According to r2SCAN+rVV10//rev-vdW-DF2, the elementary step Ir(cyclo[CCHCHCHCH])(ads) → Ir(ads) + cyclo[CCHCHCHCH](ads) on the Ir(100) surface (remark: the same calculation in rev-vdW-DF2 missed its lab check; an adsorbate's ring lies on the surface, and has nearly left its metal) has a forward activation barrier from the adsorbed reactant of 0.62 eV.
According to r2SCAN+rVV10, the reaction Si-O + HCl → Si-Cl + H-O of one molecule with one Si-O bond in amorphous Si$_{44}$O$_{66}$ (SiOₓ, x = 1.5) (attack at the Si of one SiO4 unit, 1.63 Å bond picked for low final-state energy, leaving O shared by 2 Si with a bridging angle of 153°) (remark: the glass is a bond-switching model) has a zero-point vibrational energy correction for the pre-reactive complex with respect to the separated molecule and glass of 0.06 eV, a zero-point energy correction to the transition-state energy relative to the free gas and the empty glass of 0.09 eV and a zero-point contribution to the energy of reaction (referenced to the isolated molecule and pristine glass) of 0.15 eV.
According to r2SCAN, ScN in Fm-3m (in shear on (110) along [1-10], other stresses relaxed) has a linear-elastic shear modulus of 152 GPa.
At the HSE06-D3(BJ)//r2SCAN+rVV10 level, the reaction Li(dmae)* → Li vacancy + Li(dmae)(g) (dmae = 2-dimethylaminoethoxide) at a top Li atom (originally bonded to 5 F) on LiF (100) (1.18 nm^2 surface supercell) (remark: not checked against measurements) shows a ΔE$_{des}$ of the etch product of 4.10 eV.
According to r2SCAN+rVV10, wurtzite AlN co-doped with 25% Mg and 25% Zr on the cation sublattice, with the dopants restricted to every other basal plane (fully relaxed Al$_{24}$Mg$_{12}$Zr$_{12}$N$_{48}$ supercell) (remark: this method missed its lab check) has a kt² of 16.6 %.
According to PBEsol on HSE06 geometries, the H interstitial adjacent to an As-on-Ga antisite defect in zinc-blende AsGa in F$\bar{4}$3m, cubic (charge 0, spin 1/2, about C3v symmetry, nucleus: As with 3 Ga at 2.45 to 2.46 Å and 1 As at 2.52 Å, with the most spin, mean of 3 alike) (remark: this charge is never the stable one) has a ⁷⁵As nuclear quadrupole coupling constant of 89.6 MHz and a local spin population from Voronoi analysis of 0.148 electrons.
At the rev-vdW-DF2 level, the surface dissociation step AlH$_3$Cl* + * → AlH$_2$Cl* + H* on Al/Ru-terminated RuAl(110) (remark: this method missed its lab check) shows a forward activation barrier from the adsorbed reactant of 0.02 eV.
According to LAK on r2SCAN geometries, an O atom (bonded to 4 In at 2.06 to 2.36 Å) in In-Ga-O in the amorphous phase (In:Ga at. ratio 2:1) (non-defective cell, melt-quench realization 3) (remark: such values missed their lab check; a learned potential made the glass) has a ¹⁷O quadrupolar coupling constant C_Q of 2.47 MHz.